{"compound": "c-BN", "system": "zinc incorporated on the boron sublattice, lowest-energy structure taken separately for each charge", "method": "DD-r2SCAN", "remark": "not checked against measurements", "lowest principal value of the force dipole tensor at defect charge q = +1, Fermi level at the top of the valence band (positive when it dilates the crystal) [eV]": 21.2, "middle eigenvalue of the elastic dipole tensor, charge state +1, EF at the valence band maximum (positive for lattice expansion) [eV]": 21.2, "P1 in the +1 charge state for EF = Ev (elastic dipole principal values ordered P1 ≥ P2 ≥ P3, positive for dilatation of the crystal) [eV]": 30.2}
{"compound": "HI on the bare rhodium (111) surface", "system": "adsorbed as the whole molecule, 1.01 per square nanometre", "method": "r2SCAN+rVV10", "remark": "at best metastable, as a reacted form is lower in r2SCAN+rVV10", "surface deformation energy [eV]": 0.08, "adsorbate preparation energy [eV]": 0.05, "adsorbate-slab interaction energy, excluding deformation energies [eV]": -1.10, "ΔEc,nl on adsorption (nonlocal dispersion term) [eV]": -0.34, "adsorption-induced change in zero-point energy [eV]": 0.02, "highest harmonic ν̃ of the adsorbate [cm⁻¹]": 1804}
{"compound": "monoclinic Hf1 O2", "space_group": "#14", "system": "baddeleyite-type, a < b < c setting, β = 100°, [010] compression with zero transverse and shear stresses", "method": "DFT-r2SCAN", "remark": "past the first instability in r2SCAN", "ρv² of the softest acoustic phonon as q → 0 (compressive strain ε = 10%) [GPa]": -4.1}
{"compound": "gas-phase dissociative electron attachment e⁻ + ZnEt(OEt) → Zn(OEt)⁻ + C2H5", "method": "PBE0-D3(BJ)//ωB97X-D3(BJ)", "remark": "not checked against measurements", "thermochemical threshold at 0 K [eV]": 1.21}
{"compound": "SnO2 (P42/mnm) with W on 6.25% of the Sn sites (1.7×10²¹ cm⁻³)", "system": "periodic array of neutral dopants, at the undoped r2SCAN lattice, no spin-orbit coupling", "method": "HSE06 on r2SCAN geometries", "remark": "this method missed its lab check; dopant states pin the Fermi level, so the carrier count is an estimate", "calculated doping-induced band gap change between the host-like band edges [eV]": 0.167}
{"compound": "(100)-oriented silicon (2×1 surface, 1 NH2 + 1 H on each dimer, all NH2 on one side of the dimer row)", "system": "etch step (*Si)2(*SiH)Si(NH2) + H2O(g) → (*Si)2(*SiH)Si(OH) + NH3(g) (H2O replacing NH2), 1.18 nm² slab model", "method": "rev-vdW-DF2//r2SCAN+rVV10", "remark": "r2SCAN+rVV10 missed its lab check on barriers", "activation barrier relative to the adsorbed reactants [eV]": 0.72, "barrier height relative to the separated reactants [eV]": 0.20, "ΔE‡_rev (adsorbed products → TS) [eV]": 0.77}
{"compound": "bcc-Mo(100) + 1 N adatom/cell", "system": "in-plane cell area 159 Å²", "method": "PBEsol + Boltzmann transport", "remark": "the same calculation in r2SCAN missed its lab check; the bare face reconstructs in this cell", "1 − p, with p the Fuchs specularity parameter (0 for specular reflection)": 0.727, "surface-scattering contribution to the resistivity–thickness product per surface, thick-film limit [μΩ cm nm]": 8.90, "cross section for diffuse scattering per defect [Å²]": 16.4, "increase in ρt over the clean surface, normalized to 1 defect per nm² [μΩ cm nm]": 2.01}
{"compound": "CHCHCHCH* → CHCHCHC* + H* on the Si-terminated tetragonal MoSi2(112) surface", "method": "rev-vdW-DF2", "C–H distance in the transition state, breaking bond [Å]": 1.52, "modulus of the imaginary harmonic frequency of the transition structure on a rigid slab [cm⁻¹]": 794, "q_Bader(ads) at the TS [e]": -2.15, "zero-point energy correction to the forward activation energy [eV]": -0.15}
{"compound": "adsorbed AlClI on Al-terminated Al3Ti(110)", "method": "rev-vdW-DF2", "net QTAIM charge on the adsorbate [e]": -0.73, "work function change upon adsorption at one adsorbate per 1.4 nm² [eV]": 0.20, "highest unscaled harmonic adsorbate frequency ω_max [cm⁻¹]": 377}
{"compound": "bare Si0.5Ge0.5(100) in the p(2×2) buckled-dimer reconstruction", "system": "reaction Ge2H6 → GeH2(GeH3)* + H*, slab cell with a surface area of 1.22 nm²", "method": "HSE06-D3(BJ)//r2SCAN+rVV10", "remark": "not checked against measurements; one random arrangement of the alloy", "energy change of reaction from isolated reactants to adsorbed products [eV]": -2.26}
{"compound": "bare W(110)", "system": "(cyclopentadienyl)tris(dimethylamido)hafnium adsorbed on a full inhibitor layer of 3-hexyne (bound by hexyne → C6H9* + ½ H2; 3.4 per nm²), 1.48 nm² cell", "method": "rev-vdW-DF2//r2SCAN+rVV10", "remark": "not checked against measurements", "molecular adsorption energy, E(surface + molecule) − E(surface) − E(molecule) [eV]": -0.71}
{"compound": "wurtzite AlN", "space_group": "P63mc", "system": "O on N's site next to a vacancy of Al, charge -2, atom: Al with 1 O at 1.82 Å and 3 N at 1.87 to 1.89 Å, 1.8 Å from the defect", "method": "HSE06 ΔSCF on r2SCAN geometries", "remark": "such values missed their lab check, which had only other elements", "Al 2p core-level binding energy shift from the defect-free crystal [eV]": -0.32}